{"formula": "orthorhombic AlFeN2", "sg": "#33", "xc": "r2SCAN meta-GGA", "shear modulus of elasticity [GPa]": 89, "Young's modulus E [GPa]": 231}
{"formula": "rhombohedral GaInLiGeAs", "sg": "#160", "xc": "r²SCAN+rVV10", "incompressibility [GPa]": 59}
{"formula": "cubic Cu3MgH", "sg": "#221", "xc": "r2SCAN meta-GGA", "mean atomic volume [Å³/atom]": 11.0}
{"formula": "FeIn2SnO6", "sg": "R3", "xc": "r2SCAN meta-GGA", "calculated VBM–CBM gap [eV]": 0.00}
{"formula": "Cu(SCN)2", "sg": "P-1", "xc": "r²SCAN+rVV10", "magnetization M [μB/atom]": 0.00}
{"formula": "half-Heusler CoVSb", "xc": "r2SCAN meta-GGA", "D_calc [g/cm3]": 7.84, "E_hull (compound itself excluded from the hull) [meV per atom]": 53, "cohesive energy [eV/atom]": 4.16, "total DOS at the Fermi energy [per eV per atom]": 0.96}
{"formula": "Rb2NaIn3Te6", "sg": "P-3m1", "xc": "r²SCAN+rVV10", "incompressibility [GPa]": 33}
{"formula": "tetragonal Ga2ZnSiAs4", "sg": "#82", "xc": "r2SCAN meta-GGA", "mean atomic volume [Å³/atom]": 22.1}
{"formula": "trigonal Be4GeTe5", "sg": "#156", "xc": "r²SCAN+rVV10", "D_calc [g/cm3]": 5.26, "E_hull (compound itself excluded from the hull) [meV per atom]": 45, "cohesive energy [eV/atom]": 3.55}
{"formula": "tetragonal ZnCdMgP2", "sg": "#142", "case": "temperature: 300", "xc": "Boltzmann equation in PET-MAD, on a structure that the potential relaxed and DFT didn't", "average lattice thermal conductivity at 300 K from the Boltzmann transport equation with a machine-learned potential [W m-1 K-1]": 0.70, "BTE-calculated κ_latt in the direction of easiest heat flow at 300 K (ML interatomic potential) [W m-1 K-1]": 0.75, "smallest principal value of the MLIP-based BTE lattice thermal conductivity tensor at 300 K [W m-1 K-1]": 0.61, "ratio of maximum to minimum directional lattice thermal conductivity at 300 K from the Boltzmann transport equation with a machine learning interatomic potential": 1.23, "isotropic average of κ_l at 300 K in the absence of isotopic disorder (MLFF-based Boltzmann transport calculation) [W m-1 K-1]": 0.70, "average phonon broadening relative to mode frequency at 300 K from the BTE with a machine-learning force field [%]": 3.80}
{"formula": "cubic Ni2RbF6", "sg": "#227", "xc": "r2SCAN meta-GGA", "lowest principal plasma energy [eV]": 1.63, "principal plasma energy ratio ħω_p,mid/ħω_p,max": 1, "integrated solar absorptance A_sol of an optically flat surface [%]": 71, "daylight transmittance at a film thickness of 200 nm [%]": 85, "plasmonic figure of merit −ε′/ε″ at 555 nm": 0.00, "reflectance (555 nm) [%]": 1}
{"formula": "cubic InPtZrLi", "sg": "#216", "xc": "HSE06 hybrid DFT", "calculated VBM–CBM gap [eV]": 1.46}
{"formula": "cubic CeCa6O8", "sg": "#225", "xc": "HSE06 hybrid DFT", "calculated VBM–CBM gap [eV]": 4.79}
{"formula": "cubic Na4CaC3N6", "sg": "#229", "xc": "r2SCAN meta-GGA", "magnetization M [μB/atom]": 0.00}
{"formula": "wurtzite ZnS", "case": "temperature: 300", "lab value": "ZnS (phase not stated): thermal conductivity 27 W/(m K) (grade ZnS(m))", "xc": "r²SCAN+rVV10", "κ_L,c(300 K) from DFT (r2SCAN) + phonon BTE [W m-1 K-1]": 39.29}
{"formula": "rhombohedral Re2TaTi (10-10) surface", "sg": "#166", "xc": "r2SCAN meta-GGA", "WF [eV]": 4.11}
{"formula": "tetragonal CoFe2", "sg": "#139", "xc": "DFT (PBEsol)", "lowest principal resistivity ρ_min at 300 K (phonon scattering only) [uOhm cm]": 2.15, "average phonon-limited current spin polarization [%]": 86, "absolute value of the average spin polarisation of the phonon-limited current [%]": 86, "maximum spin polarization of the phonon-limited current over all directions [%]": 90}
{"formula": "CdTeO3", "sg": "Pbca", "case": "(001) surface", "xc": "r²SCAN+rVV10", "surface energy [J/m²]": 0.60}
{"formula": "tetragonal Mo3Sc2GeB2", "sg": "#121", "case": "element: Ge", "xc": "a learned potential, harmonic, on a structure that the potential relaxed and DFT didn't", "lowest zone-center optical phonon frequency (MLIP, imaginary shown as negative) [cm^-1]": 141, "maximum phonon frequency at Γ from a machine-learned interatomic potential (no NAC) [cm^-1]": 578, "phonon ω_min over cell-doubling q (ML potential, < 0 if imaginary) [cm^-1]": 100, "wavenumber of the largest imaginary mode from a machine-learned force field (written as negative, 0 if absent) [cm^-1]": 0, "highest phonon wavenumber calculated with a machine-learning force field [cm^-1]": 578, "average phonon frequency from a machine-learning interatomic potential [cm^-1]": 299}
{"formula": "monoclinic Sn9PbO20", "sg": "#10", "xc": "HSE06 hybrid DFT", "calculated VBM–CBM gap [eV]": 2.47}
{"formula": "rhombohedral InHgPSe (01-15) surface", "sg": "#160", "xc": "r²SCAN+rVV10", "remark": "may be polar", "surface energy [J/m²]": 0.70}
{"formula": "triclinic Cs4Te3S3", "sg": "#1", "xc": "r2SCAN meta-GGA", "incompressibility [GPa]": 13}
{"formula": "FeCoB2", "sg": "Pmc21", "xc": "PBEsol, Reuss's bound at 300 K", "PBEsol-calculated K_Reuss at 300 K [GPa]": 304.3}
{"formula": "hexagonal ZnCsSb", "sg": "#194", "xc": "r²SCAN+rVV10", "mean atomic volume [Å³/atom]": 35.6}
{"formula": "monoclinic Pt3CaO6", "sg": "#12", "xc": "HSE06 hybrid DFT", "calculated minimum direct energy gap [eV]": 1.93}
{"formula": "hexagonal ZrBr2", "sg": "#194", "xc": "HSE06+D3", "calculated VBM–CBM gap [eV]": 1.11}
{"formula": "trigonal NbBO6Te", "sg": "#143", "xc": "r²SCAN+rVV10", "formation energy [eV/atom]": -2.21}
{"formula": "cubic SbS2", "sg": "#227", "xc": "r²SCAN+rVV10", "mean atomic volume [Å³/atom]": 23.5}
{"formula": "monoclinic SnTi3Po4O16", "sg": "#5", "xc": "r²SCANh", "formation energy [eV/atom]": -1.98}
{"formula": "monoclinic PdNa2TeS", "sg": "#8", "case": "element: Na", "xc": "GIPAW in r²SCAN-L, on the structure from rev-vdW-DF2", "mean shift of ²³Na [ppm]": 20.8, "largest span of ²³Na's shielding [ppm]": 31.6}
{"formula": "cubic AuCsSiTe3", "sg": "#198", "xc": "r²SCAN+rVV10", "mean atomic volume [Å³/atom]": 35.8}
{"formula": "orthorhombic Ta2Ti2ZnCu2O12", "sg": "#48", "xc": "r²SCAN+U", "formation energy [eV/atom]": -2.56}